A 2D form of HfSnS2Se2 was studied in DFT-PBEsol, where its work function equals 6.1 eV.
A 2D form of Zr2VS4Se2 was studied in DFT (LDA), where its work function equals 5.9 eV.
A 2D form of MoReSe4 (uniaxial strain ε_yy = +1.6%, y in-plane and ⊥ shortest lattice vector) was studied in DFT-PBEsol, where its work function equals 4.4 eV.
Within BLYP, a 2D form of MoTe2 (-1.5% in-plane biaxial strain) is found to have a work function of 4.3 eV.